Simulation summary

DFT (PBE) run on InSbSeTe2, atomically thin sheet (remark: without LO-TO splitting) finished: ω_max(Γ) = 178 cm^-1